Calculated properties

compound & space group & case & method & remark & surface energy γ [J/m^2] \\
\hline
Rh2In2Sn & P-3m1 & (10-10) surface plane, slab thickness = 11.5 Å & PET-OMAD-S (machine-learned potential) & - & 1.51 \\
K2AuAgO4 & Amm2 & (010) surface, 10.7 Å film & HSE06 & - & 0.20 \\
KSrSb & P63/mmc & (10-10) surface plane, slab thickness = 20.0 Å & LDA & doubtful: it includes the strain energy of another functional's geometry & 0.93 \\
NbPtSi & Pnma & (001) surface, 11.0 Å film & PET-OMat-S (machine-learned potential) & - & 2.15 \\
Ag2In3Bi & Fmm2 & (110) surface, 4.9 Å film & r2SCAN & - & 0.45 \\
Ru4Rh3 & P63/m & (0001) surface plane, slab thickness = 8.5 Å & HSE12 & doubtful: it includes the strain energy of another functional's geometry & 2.71 \\
ReO3 & P6/mmm & (10-10) surface, 6.2 Å film & HSE12s+SOC & doubtful: it includes the strain energy of another functional's geometry & 1.09 \\
CdHgS2 & P3m1 & (11-20) surface, 10.4 Å film & PBEsol & - & 0.30 \\
Hf2TiVN4 & R-3m & (11-20) surface, 4.6 Å film & SevenNet-l3i5 (machine-learned potential) & - & 2.53 \\
ordered W0.625Mo0.375 & R32 & (10-10) surface plane, slab thickness = 4.1 Å & r2SCAN & - & 3.44 \\
CuSbS & Pnma & (010) surface plane, slab thickness = 7.9 Å & SevenNet-0 (machine-learned potential) & - & 0.25 \\
BaSn5Te6 & C2/m & (010) surface plane, slab thickness = 6.8 Å & HSE06 & doubtful: it includes the strain energy of another functional's geometry & 0.50 \\